At the DFT-PBEsol level, a neutral gallium-site vacancy (V(Ga)) (site 4 of 4) in In₂Ga₄PAs₅ (space group P3m1, #156) (relative to the pure elements, supercell of 36 atoms) shows a formation energy of 2.01 eV.

At the MACE-MPA-0 (machine-learned potential) level, a neutral Co-on-Fe antisite (site 1 of 6) in Fe14CoGe (space group Cmmm) (32-atom cell, from the pure elements) shows a formation energy of 0.07 eV.

At the BEEF-vdW level, a neutral In vacancy (site 1 of 2) in Ag15In4Sn (space group P4/mmm) (40-atom cell, from the pure elements) (remark: doubtful: it includes the strain energy of another functional's geometry) shows a formation energy of 0.29 eV.

According to TM, a neutral aluminum-on-antimony antisite (Al(Sb)) (site 2 of 2) in In₅AlP₄Sb₂ (space group P3m1, #156) (relative to the pure elements, supercell of 36 atoms) (remark: doubtful: it includes the strain energy of another functional's geometry) has a formation energy of 1.24 eV.